Simulation summary

| Crystal | Space group | System | Method | Surface formation energy [J m-2] |
|---|---|---|---|---|
| (100)-oriented Ag1 Ba1 Sn1 surface | P4/nmm, No. 129 | 7.3 Å film | PBEsol+SOC | 0.7 |